First-principles data

At the r2SCAN+rVV10 level, a C atom (in a molecule with no bond to the surface; bonded to 3 H and C; one of 2 alike) of intact adsorbed Hf(MeCp)2Me(OMe) on amorphous SiO2 with 4.1 OH per nm² (coverage 0.69 per nm²) (remark: one small patch, and a learned potential made the glass; the surface is metastable, as it has a lower form) shows a bond length C-H of 1.09 Å, a bond length C-C of 1.49 Å and a height above the adsorbate-free surface's top heavy atom of 2.2 Å.
According to PBEsol, the band of the Si-H stretch of SiH bonded to three Si (2 modes per cell) at the reacting site after the step Si-H* + Hf(NEtMe)4 → Si-Hf(NEtMe)3* + HNEtMe on Si(100)-(2×1), with one H on each dimer atom (1.2 nm² cell) (remark: not checked against measurements; the product may have lower forms; rough, from few k-points) has an infrared intensity (per cell, summed over both in-plane directions) of 64 km/mol.